Task: estimate the r²SCAN+D3(BJ)-ATM result for Mo6C2AsP (Amm2, No. 38) (remark: doubtful: the cell and its end members may not have kept one structure).
Answer: E_mix (ref. Mo3CAs and Mo3CP, both Cmcm) 7.747 meV/atom